First-principles data

Q: What does PBE give for LiGaO2 (Cmmm)?
A: The enthalpy of formation is -1.99 eV/atom.